BaMnSnSe4 in Fdd2 | r2SCAN+rVV10 | bulk modulus B0 32 GPa
Al4Au3La2Zn in No. 115 | r2SCAN | bulk modulus B0 98 GPa
Bi2OS2 in No. 36 | r2SCAN | bulk modulus B0 47 GPa
zinc silicon arsenide (ZnSiAs2) in No. 160 | r2SCAN | bulk modulus B0 70 GPa
Co3NiO8 in No. 166 | r2SCAN+U+rVV10 | bulk modulus B0 82 GPa
PdIn in Pm-3m | r2SCAN | bulk modulus B0 134 GPa
Cu2HfIn3NiZr2 in No. 38 | r2SCAN | bulk modulus B0 128 GPa
strontium peroxide (SrO2) in No. 15 | r2SCAN | bulk modulus B0 77 GPa
half-Heusler FeSbTa | r2SCAN | bulk modulus B0 190 GPa
ordered RuSb1.5As0.5 in No. 6 | r2SCAN | bulk modulus B0 132 GPa
Zr2AlC MAX phase in P63/mmc | r2SCAN | bulk modulus B0 132 GPa
sinkankasite MnAl(HPO4)2(OH)·6H2O | r2SCAN+U+rVV10 | bulk modulus B0 45 GPa
C12H13BrO3 in No. 4 | r2SCAN+rVV10 | bulk modulus B0 14 GPa
HfOZr2 in No. 52 | r2SCAN | bulk modulus B0 146 GPa
IrRh8 in No. 139 | r2SCAN | bulk modulus B0 294 GPa
Cu4Ga2Sc3 in No. 12 | r2SCAN | bulk modulus B0 103 GPa
TaPd5Ag2 in I4/mmm | r2SCAN | bulk modulus B0 165 GPa
Al8EuFe4 in No. 139 | r2SCAN | bulk modulus B0 104 GPa
MgCdTe2 in I-42d | r2SCAN+rVV10 | bulk modulus B0 40 GPa
Ru3Sc2W in No. 164 | r2SCAN | bulk modulus B0 209 GPa
alpha-P4S4 in C2/c | r2SCAN+rVV10 | bulk modulus B0 13 GPa
CoHf4Ru3 in No. 47 | r2SCAN | bulk modulus B0 192 GPa
FeGa2SSe3 in No. 1 | r2SCAN | bulk modulus B0 43 GPa
CuS8Ta4 in No. 216 | r2SCAN | bulk modulus B0 96 GPa